Calculated properties

hexagonal titanium tin nitride (Ti₂SnN) [P6₃/mmc] by DFT (PBEsol) => volume per atom 14.1 Å3/atom
tetragonal beryllium copper tin telluride (BeCu₂SnTe₄) [I-4] by hybrid DFT (HSE06) => calculated largest gap near EF 0.912 eV, calculated E_gap (HOMO-LUMO) 0.912 eV
monoclinic calcium hafnium oxide (Ca₄Hf₄O₁₁) [Pm], niobium substituting for hafnium (6-fold site), site fraction 1/8 by hybrid DFT (HSE06) => calculated largest gap near EF 3.245 eV, calculated E_gap (HOMO-LUMO) 0.890 eV, total spin moment per cell 1 μ_B, highest spin magnetic moment among all atomic sites 0.537 μ_B
trigonal titanium iron aluminum silicide (Ti₃FeAl₃Si₂) [P31m], neutral antisite iron on the titanium sublattice, 27-atom supercell, elemental reference states by DFT (r2SCAN) => formation energy 1.87 eV
monoclinic yttrium scandium antimonide (Y₅ScSb₆) [C2/m], neutral antimony interstitial, 36-atom supercell, elemental reference states by PET-MAD-S 1.6 (machine-learned potential) => formation energy 3.65 eV
orthorhombic scandium indium aluminum nitride (Sc₄In₂AlN₇) [Imm2], neutral antisite indium on the scandium sublattice (site 4 of 4), 28-atom supercell by hybrid DFT (HSE06) => calculated largest gap near EF 2.608 eV, calculated E_gap (HOMO-LUMO) 2.608 eV
Li6Sn2SiF18 [P3] by r2SCAN+D3(BJ) => E_form -3.12 eV atom⁻¹
monoclinic MgO₄W, rhenium substituting for tungsten, site fraction 1/4 by rev-vdW-DF2 (remark: doubtful: differences from other cells or methods may come from unequal k-meshes, smearings or other settings) => highest spin magnetic moment among all atomic sites 0.655 μ_B
orthorhombic ordered Ba₀.₅Ca₁.₅Ge [Pmc2₁], (010) slab, 9.0 Å thin film by hybrid DFT (HSE06) => ionization energy 2.88 eV
monoclinic titanium nitride (Ti₆N₅) [C2/m], neutral nitrogen vacancy (site 1 of 3), 33-atom supercell by DFT (PBEsol) => electronic DOS in a window of about ±0.4 eV centered on the Fermi energy 0.420 states/eV per atom
tetragonal RuIrCuAl intermetallic [P4mm], (110) slab, 6.1 Å thin film by DFT (PBEsol) => electronic DOS in a window of about ±0.2 eV centered on the Fermi energy 1.024 states/eV per atom
BaO6Cl2 [Fdd2] by SevenNet-0 (machine-learned potential) => volume per atom 17.9 Å3/atom
monoclinic AlGa₃SeTe₅ [Cm], (010) slab, 6.2 Å thin film by hybrid DFT (HSE06) => calculated band gap 1.98 eV
TaRuCu2 [I4/mmm], (100) surface, 5.4 Å film by N12 (remark: doubtful: it includes the strain energy of another functional's geometry) => surface energy γ 2.76 J/m^2
SnSeTe, Fe substituting for Sn in a sheet, 1 in 8 by r2SCAN+rVV10 => work function Φ 5.16 eV
Au6Ag2Ge [Cmmm], (010) surface, 7.0 Å film by PET-OMat-S (machine-learned potential) => surface energy γ 0.81 J/m^2